| compound | space group | system | method | remark | result |
|---|---|---|---|---|---|
| ordered Hf0.375Zr0.625N | R-3m | F at the N position (F(N)) (next to 3 Hf and 3 Zr), site fraction 1/16 | PBEsol | - | density of states within about 0.4 eV of the Fermi level 0.327 states/eV per atom |
| Ca2Cu3AlGe4 | P-4m2 | Ga at the Ge position (Ga(Ge)) (site 2 of 3), Ga doping level: 25% | HSEsol | - | density of states within about 0.4 eV of the Fermi level 0.234 states/eV per atom |
| La3Pt2Zn4 | C2/m | - | r2SCAN | - | density of states within about 0.4 eV of the Fermi level 0.698 states/eV per atom |
| Cu3AsS4 | P-43m | Pb at the Cu position (Pb(Cu)), site fraction 1/12 | LDA | - | density of states within about 0.4 eV of the Fermi level 0.430 states/eV per atom |
| full-Heusler MnCo2Ge | - | Ni at the Ge position (Ni(Ge)), site fraction 1/8 | r2SCAN+rVV10 | - | density of states within about 0.4 eV of the Fermi level 0.440 states/eV per atom; spin polarisation near the Fermi level 35.71 %; net spin moment of the cell 42.02 μB; largest spin moment on one atom 3.229 μB |
| Hf2MoGa5 | I4/mmm | neutral N interstitial (N(i)), cell size N_atoms = 32 | HSE06 | - | density of states within about 0.4 eV of the Fermi level 0.367 states/eV per atom |
| Co6AgCu | C2/m | neutral Ag vacancy (V(Ag)), cell size N_atoms = 32 | BEEF-vdW | - | density of states within about 0.4 eV of the Fermi level 1.179 states/eV per atom; spin polarisation near the Fermi level -74.63 %; net spin moment of the cell 40.68 μB; largest spin moment on one atom 1.754 μB |
| HfTi3Ge2Si6 | C2 | Al substituting for Ge (10-fold site), 1 in 6 | HISS | - | density of states within about 0.4 eV of the Fermi level 0.278 states/eV per atom |
| ordered SrTa0.5Nb0.5O3 | P4/mmm | neutral interstitial Ta (Ta(i)), cell size N_atoms = 30 | HSE06 | - | density of states within about 0.4 eV of the Fermi level 0.214 states/eV per atom |
| Co3NiP4 | Pm | Au at the Co position (Au(Co)) (site 1 of 3), site fraction 1/12 | GAM | - | density of states within about 0.4 eV of the Fermi level 0.544 states/eV per atom |
| Fe2Pt2Ni3 | C2/m | - | PBEsol | - | density of states within about 0.4 eV of the Fermi level 1.162 states/eV per atom; spin polarisation near the Fermi level -53.88 %; largest spin moment on one atom 2.760 μB |
| Ca4RhPd3 | P4/mmm | neutral Rh-on-Ca antisite (Rh(Ca)), cell size N_atoms = 32 | r2SCAN | - | density of states within about 0.4 eV of the Fermi level 0.497 states/eV per atom |
| Ag2In9Pb | Cm | dopants close together | HSE06 | - | density of states within about 0.4 eV of the Fermi level 0.387 states/eV per atom |
| TiTa2VSi8 | C2 | neutral Si vacancy (Vac(Si)) (next to 4 Si, 2 Ta, 1 Ti and 1 V), cell size N_atoms = 36 | HSE06 | - | density of states within about 0.4 eV of the Fermi level 0.313 states/eV per atom |
| W2P3 | C2/m | neutral O interstitial (O(i)), cell size N_atoms = 30 | r2SCAN | - | density of states within about 0.4 eV of the Fermi level 0.343 states/eV per atom |
| cubic Laves phase TiCr2 | - | Si at the Cr position (Si(Cr)), site fraction 1/16 | r2SCAN+rVV10 | - | density of states within about 0.4 eV of the Fermi level 0.760 states/eV per atom |
| Fe2CoAuN | P4/mmm | - | r2SCAN | - | density of states within about 0.4 eV of the Fermi level 0.675 states/eV per atom; spin polarisation near the Fermi level -76.27 %; largest spin moment on one atom 2.828 μB; energy of mixing from Co3AuN and Fe3AuN in the Pm-3m structure -6.794 meV/atom |
| Ba4Ag2Ga | R-3m | neutral Ga vacancy (V(Ga)), cell size N_atoms = 28 | PBEsol | - | density of states within about 0.4 eV of the Fermi level 0.843 states/eV per atom |
| SrY2Ag2Al7 | C2/m | neutral interstitial Sr (Sr(i)), cell size N_atoms = 36 | HSE06 | - | density of states within about 0.4 eV of the Fermi level 0.280 states/eV per atom |
| δ-WN | P-6m2 | Mg substituting for W, 1 in 18 | MS1 | - | density of states within about 0.4 eV of the Fermi level 0.451 states/eV per atom |
| Co3Al | I4/mmm | - | HSE06 | - | density of states within about 0.4 eV of the Fermi level 0.358 states/eV per atom; spin polarisation near the Fermi level -33.18 %; largest spin moment on one atom 2.248 μB |
| Mn4Fe7RhSi4 | P-43m | - | r2SCAN | doubtful | density of states within about 0.4 eV of the Fermi level 0.657 states/eV per atom; spin polarisation near the Fermi level 86.23 %; largest spin moment on one atom 2.872 μB |
| Pd5Al3 | Pbam | - | optB86b-vdW | - | density of states within about 0.4 eV of the Fermi level 0.327 states/eV per atom |
| Ag6InSn | P-6m2 | Bi substituting for Sn, 1 in 6 | r2SCAN+SOC | - | density of states within about 0.4 eV of the Fermi level 0.280 states/eV per atom |